DFT-PBEsol predicts that randomly placed Si vacancies in TaSi2 (P6222) (12.2 per 100 lattice sites, or 18% of the Si sites) has a typical d$_{NN}$(Ta–Ta) of 3.12 Å, a typical nearest-neighbor distance from Ta to Si of 2.56 Å and a typical d$_{NN}$(Si–Si) of 2.51 Å.